Computed values

When the (10-10) face of hexagonal Sc3FeIn3Ge2 (scandium iron indium germanide) in P-62m (12.2 Å film) is calculated with DFT (LDA), the work function is 3.72 eV. We ran DFT-HSE06 on the (110) face of orthorhombic Y3AlN (yttrium aluminum nitride) in Cmcm (13.6 Å film) and found that its work function is 2.82 eV. We ran DFT-HSE06 on the (100) face of monoclinic intermetallic Ca3PdZn8 in C2/m (8.7 Å film) and found that its work function is 3.47 eV. When a slab cut parallel to the (10-10) plane of intermetallic MgSc3In2 (about 9 Å thick ({211} on the underlying cubic axes)) is calculated with DFT-PBEsol, the work function is 3.69 eV. When the (001) face of triclinic intermetallic Sn2HgBi2 in P-1 (17.2 Å film) is calculated with DFT (LDA), the work function is 4.34 eV. We ran DFT-PBEsol on a sheet of Ta2Te3 and found that its work function is 4.34 eV. When a freestanding sheet of C2 F3 Sc4 is calculated with DFT-PBEsol, the work function is 3.91 eV. We ran rev-vdW-DF2 on the (010) face of orthorhombic intermetallic Pd5Ag in Cmmm (11.7 Å film) and found that its work function is 5.17 eV. We ran DFT-PBEsol on the (110) face of monoclinic intermetallic TaW2Mo8 in C2/m (8.3 Å film) and found that its work function is 4.21 eV. When a slab cut parallel to the (100) plane of Ca2AlF8 (calcium aluminum fluoride) (about 13 Å thick (on the ordered crystal's own axes), with Mg for the outermost Ca) is calculated with DFT-r2SCAN, the work function is 8.96 eV. When the (10-11) face of rhombohedral gallium antimonide in R-3m (11.1 Å film) is calculated with HSE12s, the work function is 4.57 eV. As measured, GaSb (cubic, F-43m) has a work function of 4.76 eV (300 K). We ran r2SCAN+SOC on the (010) face of monoclinic Pd1 Se1 Te1 in P21/m (9.8 Å film) and found that its work function is 4.73 eV. We ran SG4 on the (10-10) face of hexagonal intermetallic TiIr3 in P63/mmc (9.5 Å film) and found that its work function is 4.35 eV. When the (001) face of orthorhombic TaVSi (tantalum vanadium silicide) in Pnma (7.8 Å film) is calculated with DFT-PBEsol, the work function is 4.52 eV. We ran DFT-r2SCAN on the (110) face of monoclinic Pd8 S1 Si2 in C2/m (11.5 Å film) and found that its work function is 4.55 eV. We ran DFT-PBEsol on the (100) face of orthorhombic La3AlO (lanthanum aluminum oxide) in Cmcm (3.8 Å film) and found that its work function is 2.35 eV. When a (100) film of YRu2GeSi (about 8 Å thick, with Ni for the outermost Ru) is calculated with SOGGA, the work function is 4.10 eV. When the (110) face of tetragonal intermetallic Nb8Rh in I4/mmm (6.8 Å film) is calculated with DFT-PBEsol, the work function is 4.68 eV. We ran DFT-PBEsol on the (110) surface of Cs2Rh2NiS4 in Fmmm (7.6 Å film) and found that its work function is 3.77 eV. When the (110) face of tetragonal intermetallic Hf3Pd5 in P4/mmm (4.8 Å film) is calculated with DFT-HSE06, the work function is 4.11 eV. We ran DFT-r2SCAN on the (110) face of tetragonal intermetallic Ti5Ru3 in P4/mmm (8.6 Å film) and found that its work function is 4.35 eV. When the (0001) face of rhombohedral Y2Pt6P (yttrium platinum phosphide) in R-3m (5.7 Å film) is calculated with r2SCAN+SOC, the work function is 4.94 eV. When the (001) face of tetragonal B1 La1 N1 Rh1 in P4/nmm (14.9 Å film) is calculated with DFT-HSE06, the work function is 1.69 eV. We ran r2SCAN+rVV10 on the (110) face of tetragonal intermetallic MgSc5Ni4 in P4/mmm (6.7 Å film) and found that its work function is 3.61 eV.